{"compound": "CoNi3Ge4", "space_group": "Pm", "method": "DFT (PBEsol)", "shortest distance from Ge to its first shell of neighbours [Å]": 2.301, "longest distance from Ge to its first shell of neighbours [Å]": 2.840}
{"compound": "Mg3GeO4", "space_group": "Cm", "method": "rev-vdW-DF2", "shortest distance from Ge to its first shell of neighbours [Å]": 1.900, "longest distance from Ge to its first shell of neighbours [Å]": 1.900}
{"compound": "Si8C7Ge", "space_group": "Pm", "method": "DFT (PBE)", "shortest distance from Ge to its first shell of neighbours [Å]": 2.210, "longest distance from Ge to its first shell of neighbours [Å]": 2.258}
{"compound": "Co4GeSi3", "space_group": "P21", "method": "DFT (PBEsol)", "shortest distance from Ge to its first shell of neighbours [Å]": 2.357, "longest distance from Ge to its first shell of neighbours [Å]": 2.793}
{"compound": "GeSi5N8", "space_group": "Pm", "method": "DFT-LDA", "shortest distance from Ge to its first shell of neighbours [Å]": 1.791, "longest distance from Ge to its first shell of neighbours [Å]": 1.824}
{"compound": "Ni2Pd2SiGe3", "space_group": "Pm", "method": "DFT (PBEsol)", "shortest distance from Ge to its first shell of neighbours [Å]": 2.390, "longest distance from Ge to its first shell of neighbours [Å]": 2.848}
{"compound": "GeSiO2S2", "space_group": "C2", "method": "DFT (PBEsol)", "shortest distance from Ge to its first shell of neighbours [Å]": 1.749, "longest distance from Ge to its first shell of neighbours [Å]": 2.232}
{"compound": "Sn7Ge3Si6", "space_group": "Pm", "method": "r2SCAN meta-GGA", "shortest distance from Ge to its first shell of neighbours [Å]": 2.475, "longest distance from Ge to its first shell of neighbours [Å]": 2.685}